InGaAl6P4As4 [Imm2] was studied in MS-PBEl, where its effective mass of electrons equals 0.33 m_e.
SrIn2SnO6 [R-3] was studied in r2SCAN+rVV10, where its effective mass of electrons equals 0.33 m_e.
Within DFT-r2SCAN, Sn2HfSiO6 [R3] is found to have an effective mass of electrons of 0.97 m_e.
WMo2SSe5 [Cm] was studied in r2SCAN+rVV10 (remark: doubtful), where its effective mass of electrons equals 0.63 m_e.